Simulation summary

Compound & System & Functional & Remark & Result \\
\hline
interface between NaCl-type ZrN(001) and fcc Ir(111) & bottom-to-top order, 3:5 surface-cell match, maximum strain 1.3%, 14° twist between close-packed rows of successive crystals & DFT-PBEsol & the same calculation in r2SCAN missed its lab check; an idealized interface & interfacial work of adhesion between the ZrN underlayer and the Ir overlayer 2.77 J/m² \\
bcc Mo(110) / Al4-terminated Pnma Al3Ni(011) junction & bottom-to-top order, 8:1 surface-cell match, maximum strain 2.2%, 12° twist between close-packed rows of successive crystals & DFT-r2SCAN & this method missed its lab check; an idealized interface & work of adhesion between bottom Mo and top Al3Ni 3.73 J/m² \\